Calculated properties

Ba3SiO4(301) [I4/mcm]
functional: r2SCAN meta-GGA
specific surface energy: 0.4 J/m^2

Sc3SeS2(010) [Immm]
functional: r2SCAN meta-GGA
specific surface energy: 0.5 J/m^2

Ga2Zn3IrNi6(201) [P1], spin polarisation off
functional: r2SCAN meta-GGA
specific surface energy: 1.7 J/m^2

La2ON(101) [I4_1/amd]
functional: r2SCAN+rVV10
specific surface energy: 1.2 J/m^2